First-principles data

compound & space group & system & theory & remark & ionization potential (IP) [eV] \\
\hline
r-BS & R-3m & (0001) surface & r²SCAN+rVV10 & - & 5.67 \\
ZnAs2Cl2(0001) slab & P-3m1, #164 & - & r²SCAN+rVV10 & - & 4.99 \\
MgI2 & Ibam & (010) surface & r²SCAN+rVV10 & - & 6.83 \\
stannite-type ZnAg2GeS4(1 1 0) slab & - & - & DFT-r2SCAN & - & 6.17 \\
W2HfMg4O12(0001) slab & R-3, #148 & - & DFT-r2SCAN & - & 8.24 \\
MgCa4S5(1 1 0) slab & I4/mmm, #139 & - & DFT-r2SCAN & - & 5.09 \\
TaErO4(0 1 0) slab & P2/c, #13 & - & DFT-r2SCAN & 4f levels left out & 7.99 \\
Na2Ge3P3(0 0 1) slab & C2/m, #12 & - & DFT-r2SCAN & - & 4.97 \\